Simulation summary

| formula | system | theory | remark | result |
|---|---|---|---|---|
| amorphous In-Ga-Zn oxide (In:Ga:Zn = 3:2:1) | In atom (with a share of the trapped electrons; neighbours O at 2.11, 2.12, 2.21, 2.48 and 2.48 Å; nearest metal In at 3.02 Å; 4.49 Å from the defect) at an O vacancy holding one H (charge -1; as H on metal; the missing O was bonded to 2 In, 1 Ga and 1 Zn; nearest metals Zn at 1.8 Å, Ga at 2.0 Å, In at 2.2 Å, In at 2.6 Å and In at 3.3 Å) | r²SCAN | such values missed their lab check, which had only other elements; a learned potential made the glass; it may ionize in a larger cell; metals trap two of the electrons, and in HSE06 such forms are almost never as stable as charge +1; includes a lasting rearrangement of the glass; the sign means little, as η is near 1 | C_Q (e²qQ/h) of ¹¹⁵In -189 MHz; EFG asymmetry parameter η 0.85 |
| bare Ir(111) surface | surface Ir atom (bonded to 9 Ir, and to W of the adsorbate; 0.3 Å above the adsorbate-free surface's top heavy atom) beside the adsorbed product of the step WF6 → WF5* + F*, coverage = 0.98/nm2 | r2SCAN+rVV10 | the product may have lower forms | d_min(Ir–Ir) 2.71 Å; longest Ir–Ir bond length 2.90 Å; d(Ir–W_ads) 2.39 Å |
| subsurface S interstitial at the Al-terminated Al3Ti(110) surface | S: 1.4 at./nm², strongest-binding site 2.15–5 Å deep | rev-vdW-DF2 | metastable, as a structure with a displaced host atom lies over 1 eV lower | max. host atom displacement 0.48 Å; host-lattice distortion energy E_dist 2.31 eV |
| amorphous In-Zn oxide (In:Zn = 1:3) | O atom (of a hydroxyl; neighbours In at 2.10 Å (which has 6 O), In at 2.20 Å (5 O), In at 2.32 Å (6 O); H at 0.973 Å; 0.97 Å from the defect) at interstitial H (charge +1; as a hydroxyl; nearest metals Zn at 2.3 Å, In at 2.5 Å, In at 2.5 Å, In at 2.7 Å and In at 2.8 Å), 1 eV broadening, energy scale calibrated to ZnO's measured peak | r2SCAN with a full core hole | such values missed their lab check; a learned potential made the glass | leading-edge position of the O K-edge XAS at σ_abs = 0.25 Mb 533.61 eV; centre of gravity of the oxygen K-edge X-ray absorption spectrum over 528–548 eV 539.46 eV; 1st peak energy in O K-XANES (of 2 peaks) 535.4 eV; O K-edge NEXAFS peak energy (2nd peak out of 2) 540.6 eV |